Calculations on the dissociation of adsorbed NHN into adsorbed N₂ and H on the N/Ti-terminated TiN(100) surface with RPBE//rev-vdW-DF2 (remark: not checked against measurements) yield a reaction energy relative to isolated adsorbed species, without coadsorbate interactions of -0.68 eV.
With ωB97M-V//ωB97X-D3(BJ), we obtain for the gas-phase dissociative ionization e⁻ + InBr3(thf) → InBr3⁺ + THF + 2 e⁻ (thf: tetrahydrofuran) (remark: not checked against measurements) a thermochemical onset at 0 K of 11.31 eV.
With PBEsol on HSE06 geometries, we obtain for Cu on Hf's site in HfZrO4 (Pc) (polar orthorhombic phase, Hf and Zr in alternate (001) planes, charge +1, spin 2, about C1 symmetry, nucleus: O with 1 Cu at 1.94 Å and 2 Zr at 2.04 to 2.16 Å, 1.94 Å from the atom with the most spin) (remark: this charge is never the stable one; a lower, rearranged state exists; not a gapped ground state in this method) a ¹⁷O isotropic hyperfine coupling constant of -11.9 MHz, a ¹⁷O dipolar hyperfine coupling T (A∥ = a_iso + 2T) of -7.90 MHz, a ¹⁷O quadrupole coupling constant of -4.68 MHz and a site spin magnetisation (Voronoi-cell integration) of 0.261 electrons.
Calculations on a H–O defect pair (Hᵢ–Oᵢ) in low quartz (silicon(IV) oxide) (total spin moment of 0 μB in the +1 charge state and 1 μB in the 0 charge state, with a metastable structure in the 0 charge state) with r²SCAN (remark: a lower electronic state was found; the carrier changes its orbital on the way; one vibration describes it poorly; such barriers missed their lab check, and real ones can be far lower) yield a classical hole capture barrier at charge 0 from the configuration coordinate diagram of 0.32 eV.
Calculations on an In atom (bonded to 5 O; 3.87 Å from the defect) at an O vacancy (charge 0; the missing O was bonded to 2 In, 1 Ga and 1 Zn; nearest metals In at 1.7 Å, Zn at 1.9 Å, In at 2.5 Å, Ga at 2.6 Å and Zn at 3.5 Å) in amorphous mixed oxide of indium, gallium and zinc in the atomic proportions 4:2:3 with LAK on r²SCAN geometries (remark: such values missed their lab check, which had only other elements; a learned potential made the glass; it may ionize in a larger cell) yield a C_Q(¹¹⁵In) of -258 MHz.
With ωB97M-V//r²SCAN+rVV10, we obtain for the reaction O-[C3H9Si]* + Mo(MeCp)(CO)2(NO) → O-Mo(CO)2(NO)* + [C3H9Si]MeCp (Mo(MeCp)(CO)2(NO) = dicarbonyl(methylcyclopentadienyl)(nitrosyl)molybdenum) at a full inhibitor layer of (dimethylamino)trimethylsilane (bound by SiMe3(NMe2) + H* → SiC3H9* + C2H7N; 2.7 per nm²), less one molecule per cell, on amorphous Al2O3 with 7.2 OH per nm² (1.11 nm² cell) (remark: not checked against measurements; one patch of a glass that a learned potential made; the slab has a lower form) an apparent barrier (transition state vs. separated reactants) of 2.47 eV, a ΔE‡ (from the adsorbed state) of 3.54 eV, a reaction energy from the separated reactants to the adsorbed products of 1.50 eV and a reaction energy between isolated reactants and isolated products of 2.18 eV.
With r²SCAN, we obtain for Si DB with Si_2O backbonding near the interface of Al₂O₃/SiO₂/Si(001) (0.5 Å into the Si from interface 4, the lower (001) face of Si against SiO2, Fermi level at the VBM of Si, against H2 molecules) (remark: one site in one model; not checked against measurements) an E_f from the H-passivated site, q = +1 of 1.07 eV, an E_f from the H-passivated site, q = 0 of 1.21 eV and an E_f from the H-passivated site, q = -1 of 2.25 eV.
With ωB97X-D3(BJ), we obtain for the post-reactive complex for Al(C₂H₅)₃ + SiH₂Cl₂ → Al(C₂H₅)₂Cl + SiH₂ClCH₂CH₃ (ligand exchange, gas phase) (spin multiplicity 1) an entropy difference ΔS vs. free reactants (298 K, 1 bar) of -169.6 J/(mol K), an aluminum–chlorine interatomic distance for the additional bond joining the reactants of 2.53 Å, an Al-Cl MBO (additional reactant–reactant bond) of 0.34 and a Hirshfeld charge of the first reactant fragment of 0.00 e.
With HSE06+D3(BJ)//r²SCAN+rVV10, we obtain for a 6-atom Sn cluster on the bare MgO(100) surface (lowest total energy among the structures sampled, no cluster-surface reaction) (remark: the same calculation in r2SCAN+rVV10 missed its lab check; the program warned about an electronic state) an E_b/n relative to isolated adatoms (positive = attractive) of 1.40 eV.
Calculations on Ag at the Hf position (Ag_Hf) in monoclinic hafnium(IV) oxide (P2₁/c, no. 14) (charge -3, atom: Hf with 7 O at 1.93 to 2.33 Å, 3.9 Å from the defect) with PBEsol ΔSCF on r²SCAN geometries (remark: such values missed their lab check, which had only other elements; the frozen core may make Hf's shifts 10 to 20% too large) yield a Hf 4f XPS chemical shift relative to the defect-free host of -0.89 eV.
With r²SCAN + T-matrix and Boltzmann transport, we obtain for Nb at the Si position (Nb_Si) in beta-trisilicon tetranitride (P6₃/m, no. 176) (q = +1, defect density 1×10²⁰ cm⁻³, RTA at 300 K, without phonon-carrier scattering) (remark: this method missed its lab check on dopants that give free carriers; the defect's scattering is probably a little low; may not be converged in the phonon mesh; this method makes the pure crystal's conductivity far too high) a 50% accumulation frequency of the lattice thermal conductivity of 2.7 THz and a phonon mean free path (MFP) at which cumulative κ reaches 50% of the total of 260 nm.
Calculations on CH3N(CH)CHCHN(CH2)CH2 adsorbed on Ni-terminated δ-Ni2Si(100) (axes b < a < c) with rev-vdW-DF2 yield a Bader net charge Q_ads of -0.32 e, an adsorbate-induced work function change, one adsorbate per 1.05 nm² of -1.23 eV and a wavenumber of the stiffest harmonic adsorbate mode of 3098 1/cm.